Computed values

DFT-r2SCAN run on Zn2SnO4 [#91], gold interstitial (Au_i) (remark: the guest may have taken a host atom's site) finished: distance between Au and its nearest neighbor O in the +5 charge state = 1.99 Å, distance between Au and its nearest neighbor O in the +4 charge state = 2.01 Å